{"formula": "the gas-phase dissociative electron attachment e⁻ + SiEtCl2 → SiCl2⁻ + C2H5", "xc": "r2SCAN-D4//ωB97X-D3(BJ)", "remark": "not checked against measurements", "thermochemical threshold at 0 K [eV]": 0.61}
{"formula": "gas-phase ion-pair formation e⁻ + Si(CH2SiMe3)Cl3 → SiCl3⁻ + CH2SiMe3⁺ (rearranged) + e⁻", "xc": "ωB97M-V//ωB97X-D3(BJ)", "remark": "not checked against measurements", "thermochemical threshold at 0 K [eV]": 7.46}
{"formula": "gas-phase dissociative electron attachment e⁻ + AlMe2Cl → AlMeCl + CH3⁻", "xc": "PBE0-D3(BJ)//ωB97X-D3(BJ)", "remark": "not checked against measurements", "thermochemical threshold at 0 K [eV]": 3.47}
{"formula": "H-atom loss on electron ionization of gaseous NiH₂ (products: NiH⁺ + H + 2 e⁻)", "xc": "r2SCAN-D4//ωB97X-D3(BJ)", "remark": "not checked against measurements; a ground state's spin is unsure", "thermochemical threshold at 0 K [eV]": 10.75}
{"formula": "OCH₂CF₃⁻ + SiCl₃ fragmentation channel in DEA to gaseous SiCl₃(OCH₂CF₃)", "xc": "PBE0-D3(BJ)//ωB97X-D3(BJ)", "remark": "not checked against measurements", "thermochemical threshold at 0 K [eV]": 2.38}
{"formula": "gas-phase dissociative ionization e⁻ + MnCp(OH) → MnCp⁺ + OH + 2 e⁻", "xc": "ωB97M-V//ωB97X-D3(BJ)", "remark": "not checked against measurements", "thermochemical threshold at 0 K [eV]": 10.86}
{"formula": "O-atom loss on electron ionization of gaseous RhOBr₂ (products: RhBr₂⁺ + O + 2 e⁻)", "xc": "ωB97M-V//ωB97X-D3(BJ)", "remark": "not checked against measurements; unsure, as CCSD(T) disagrees; a ground state's spin is unsure", "thermochemical threshold at 0 K [eV]": 12.91}
{"formula": "gas-phase dissociative electron attachment e⁻ + RhCp(CO)(PF3) → Rh(CO)(PF3) + Cp⁻", "xc": "r2SCAN-D4//ωB97X-D3(BJ)", "remark": "not checked against measurements", "thermochemical threshold at 0 K [eV]": 2.08}
{"formula": "the gas-phase dissociative ionization e⁻ + AlH(nPr) → Al(nPr)⁺ + H + 2 e⁻", "xc": "PBE0-D3(BJ)//ωB97X-D3(BJ)", "remark": "not checked against measurements", "thermochemical threshold at 0 K [eV]": 9.23}
{"formula": "the gas-phase dissociative ionization e⁻ + CoHF2 → CoF2⁺ + H + 2 e⁻", "xc": "CCSD(T)//ωB97X-D3(BJ)", "remark": "not checked against measurements; spin-contaminated", "thermochemical threshold at 0 K [eV]": 12.47}
{"formula": "gas-phase dissociative electron attachment e⁻ + CH3C≡CH → CH3CC + H⁻", "case": "parent molecule: propyne", "xc": "B2GP-PLYP-D3(BJ)//ωB97X-D3(BJ)", "remark": "not checked against measurements", "thermochemical threshold at 0 K [eV]": 5.23}
{"formula": "gas-phase dissociative ionization e⁻ + HfCp(OH)2 → HfCp(OH)⁺ + OH + 2 e⁻", "xc": "PBE0-D3(BJ)//ωB97X-D3(BJ)", "remark": "not checked against measurements", "thermochemical threshold at 0 K [eV]": 11.39}
{"formula": "gas-phase dissociative ionization e⁻ + BMe2(SiCl3) → BMe(SiCl3) + CH3⁺ + 2 e⁻", "xc": "CCSD(T)//ωB97X-D3(BJ)", "remark": "not checked against measurements", "thermochemical threshold at 0 K [eV]": 14.15}
{"formula": "gas-phase dissociative electron attachment e⁻ + GaH2(OEt) → GaH2 + OEt⁻", "xc": "r2SCAN-D4//ωB97X-D3(BJ)", "remark": "not checked against measurements", "thermochemical threshold at 0 K [eV]": 2.28}
{"formula": "gas-phase ion-pair formation e⁻ + Se(iPr) → Se⁻ + iPr⁺ + e⁻", "xc": "CCSD(T)//ωB97X-D3(BJ)", "remark": "not checked against measurements", "thermochemical threshold at 0 K [eV]": 7.99}
{"formula": "gas-phase dissociative ionization e⁻ + Fe(CO)3(CNMe) → Fe(CO)2(CNMe) + CO⁺ + 2 e⁻", "case": "CNMe: methyl isocyanide", "xc": "B2GP-PLYP-D3(BJ)//ωB97X-D3(BJ)", "remark": "not checked against measurements; the double hybrid and the other functionals disagree; a ground state's spin is unsure; spin-contaminated; an electronic state is unsure", "thermochemical threshold at 0 K [eV]": 16.17}